DFT results

Compound	Theory	Remark	Shortest Rh-Al distance (adsorbate Rh, surface Al) [angstrom]	Minimum Rh-Rh bond length between adsorbate and surface [angstrom]	Shortest C-Rh distance (adsorbate C, surface Rh) [angstrom]	Shortest N-Al distance (adsorbate N, surface Al) [angstrom]	Shortest N-Rh distance (adsorbate N, surface Rh) [angstrom]	Largest C-N bond length inside the adsorbate [angstrom]
Rh(CH3NC(CH3)NCH2)(CO)2(ads) on RhAl(110) (Al/Rh termination)	rev-vdW-DF2	some starts fell apart, so it may be short-lived	2.30	2.79	2.01	2.00	2.35	1.49